Calculated properties

DFT-PBEsol gives rutile TiO2 (P4_2/mnm) (ε_biax = -1.2% in the (001) plane) a strain normal to the (001) plane of 0.822 %.

DFT-r2SCAN predicts that SrCaRu2O6 (strontium calcium ruthenium oxide) (I-42m) (ε_biax = -1.6% in the (001) plane) has a strain normal to the (001) plane of 1.243 %.

DFT-PBEsol predicts that SnSi2Ge3 (I-4m2) (ε_biax = +1% in the (001) plane) has a strain normal to the (001) plane of -0.818 %.

DFT-PBEsol gives β-AlGaO3 (ε_biax = -0.75% in the (001) plane) (remark: doubtful) a strain normal to the (001) plane of 0.464 %.

DFT-r2SCAN predicts that AlPO4 (I-4) (ε_biax = -0.75% in the (001) plane) has a strain normal to the (001) plane of 0.344 %.

DFT-PBEsol gives Mg2SnSiN4 (I-4) (+2% biaxial strain in the (001) plane) a strain normal to the (001) plane of -2.941 %.

DFT-PBEsol predicts that BaZn2Sn2 (P4/nmm) (-1% biaxial strain in the (001) plane) has a strain normal to the (001) plane of 1.419 %.

DFT-PBEsol predicts that Fe2Pt3Ni3 intermetallic (P4mm) (ε_biax = +2% in the (001) plane) has a strain normal to the (001) plane of -2.637 %.

DFT-r2SCAN gives beta′-ZnAg (Pm-3m) (ε_biax = -2% in the (001) plane) (remark: doubtful) a strain normal to the (001) plane of 3.183 %.

DFT-PBEsol predicts that SrPbTi2O6 (strontium lead titanium oxide) (I-42m) (ε_biax = +3% in the (001) plane) has a strain normal to the (001) plane of -2.022 %.

DFT-PBE predicts that CeRhIn5 intermetallic (P4/mmm) (ε_biax = -2.4% in the (001) plane) has a strain normal to the (001) plane of 1.950 %.

DFT-PBEsol gives Hf2ZrNbO8 (hafnium zirconium niobium oxide) (P-4m2) (ε_biax = -1.2% in the (001) plane) a strain normal to the (001) plane of 0.597 %.

DFT-r2SCAN predicts that CuAu-I ordered InGaAs2 (P-4m2) (-0.8% biaxial strain in the (001) plane) has a strain normal to the (001) plane of 0.763 %.

DFT-PBEsol predicts that K2Na2OI2 (I4/mmm) (+1.2% biaxial strain in the (001) plane) has a strain normal to the (001) plane of -0.633 %.

DFT-PBEsol predicts that Cu4TiS4 (I-42m) (-4.5% biaxial strain in the (001) plane) has a strain normal to the (001) plane of 5.065 %.

DFT-PBEsol predicts that MoSiC2 (P-4m2) (+1% biaxial strain in the (001) plane) has a strain normal to the (001) plane of -0.993 %.